Simulation summary

| crystal | system | method | remark | ⁶⁹Ga nuclear quadrupole coupling eQV_zz/h [MHz] | η_EFG | ∫(ρ↑ − ρ↓) dV over the atom's Voronoi cell [electrons] | integrated s spin density inside the atomic PAW sphere [electrons] | integrated p spin density inside the atomic PAW sphere [electrons] | d-projected spin magnetization within the atom's PAW sphere [electrons] |
|---|---|---|---|---|---|---|---|---|---|
| wurtzite gallium mononitride | interstitial H atom complexed with a vacancy on the Ga sublattice, charge +1, spin 3/2, about Cs symmetry, nucleus: Ga with 4 N at 1.93 to 1.95 Å, 1.95 Å from the atom with the most spin, mean of 2 alike | DFT-HSE06 | a state with opposed spins is lower; the ground state is unsure | 12.5 | 0.02 | -0.003 | -0.005 | -0.010 | 0.010 |